First-principles data

Cu4FeS5 (Cmc21, #36) by PBE -> formation energy from the elements -0.3 eV/atom
MoCl3·H2O (P-1, #2) by PBE -> formation energy from the elements -1.0 eV/atom
Re2Os5B4 (R-3m, #166) by r²SCAN -> formation energy from the elements -0.2 eV/atom
TlFe3TiO7 (P312) by r²SCAN+U -> formation energy from the elements -2.0 eV/atom
gallium(III) phosphite (Ga2(HPO3)3) (Pm, #6) by PBE -> formation energy from the elements -1.6 eV/atom
Cs2Hg3I8 (Cm, #8) by r²SCAN+rVV10 -> formation energy from the elements -0.8 eV/atom
KZr2AsTe2 (P63/mmc, #194) by r²SCAN -> formation energy from the elements -1.3 eV/atom
YNbN2I2 (P21/m, #11) by r²SCAN+D4 -> formation energy from the elements -1.4 eV/atom
CaCdB2O5 (P21/c) by r²SCANh -> formation energy from the elements -2.6 eV/atom
Rb3Mn2Pd2F12 (Cm, #8) by r²SCAN+U -> formation energy from the elements -2.5 eV/atom
lithium iodide (LiI) (R-3, #148) by HSE06 -> formation energy from the elements -1.3 eV/atom [expt.: LiI (NaCl type, Fm-3m): formation enthalpy -271.1 kJ/mol (298 K)]
CaMn(SeO3)2 (Pc, #7) by r²SCAN+U -> formation energy from the elements -1.7 eV/atom
Ac3SbSe3 (C2) by r²SCAN+rVV10 -> formation energy from the elements -2.1 eV/atom
Na2NiTi5O12 (Pm, #6) by r²SCAN+rVV10 -> formation energy from the elements -2.9 eV/atom
TlAlO2 (R32, #155) by r²SCAN -> formation energy from the elements -2.3 eV/atom
copper aluminium disulphide (CuAlS2) (P-4m2, #115) by r²SCAN+rVV10 -> formation energy from the elements -1.0 eV/atom
CaIrAs (Cmcm, #63) by r²SCAN -> formation energy from the elements -0.9 eV/atom
MgMnF4 (I41md, #109) by r²SCAN -> formation energy from the elements -3.4 eV/atom
SeICl3 (I-43m) by r²SCAN+D4 -> formation energy from the elements -0.3 eV/atom
CuNiO2 (C2/m, #12) by r²SCAN -> formation energy from the elements -0.9 eV/atom
YPd (Cmcm) by r²SCAN -> formation energy from the elements -0.9 eV/atom [expt.: YPd (phase not stated): formation enthalpy -190 kJ/mol, or -0.984 eV/atom (298 K, high temperature calorimetry)]
Cs4FeS2I2 (Immm, #71) by r²SCAN+rVV10 -> formation energy from the elements -1.4 eV/atom
KLaSiS4 (P21/m) by PBE -> formation energy from the elements -1.5 eV/atom
Pa3NbS4 (Pm-3m, #221) by r²SCAN -> formation energy from the elements -1.5 eV/atom